DFT results

| Formula | Symmetry | Theory | Result |
|---|---|---|---|
| O6 Pt2 Sr1 | P$\bar{3}$1m | HSE | calculated band gap 0.00 eV |
| As1 Cu5 Pd6 | Immm | r²SCAN | absorption of a small sphere in water (400 to 700 nm) 20 μm²/μm³; absorption of a small sphere in water (700 to 1350 nm) 4.5 μm²/μm³ |